Calculated properties

* bcc W(110) / Si-terminated fluorite CoSi2(111) junction, bottom-up sequence, lattice matching 12:7 (surface cells), largest strain 1.4%, in-plane rotation of close-packed rows 24° per successive crystal: r²SCAN (remark: an idealized interface) lower tungsten net Bader charge per unit area 2.0 e/nm², net Bader charge per unit area on the top CoSi2 -2.0 e/nm²
* bcc W(110) / Mo-terminated A15 Mo3Si(001) junction, bottom-up sequence, lattice matching 20:6 (surface cells), largest strain 1.7%, in-plane rotation of close-packed rows 10° per successive crystal: r²SCAN (remark: an idealized interface; a lower structure may exist) lower tungsten net Bader charge per unit area -0.3 e/nm², net Bader charge per unit area on the top Mo3Si 0.3 e/nm²
* bcc W(110) / one sheet of 2H-MoS2 / bcc W(110) junction, stacking order bottom→top, 6:5:6 surface-cell matching, strains up to 1.2%, each layer's close-packed direction rotated by 19°, then 19°, relative to the one beneath, sheet aligned by its zigzag rows: r²SCAN+rVV10 (remark: an idealized interface) lower tungsten net Bader charge per unit area 4.1 e/nm², net Bader charge per area of the 2H-MoS2 -8.2 e/nm², net sheet charge density of the upper W (Bader partitioning) 4.1 e/nm²
* W/Ta(2 ML)/W heterostructure with all layers bcc (110), bottom → top, ε_max = 2.7%, close-packed rows ∥: r²SCAN (remark: an idealized interface) lower tungsten net Bader charge per unit area -3.1 e/nm², net Bader charge per unit area of the Ta 6.3 e/nm², net sheet charge density of the upper W (Bader partitioning) -3.1 e/nm²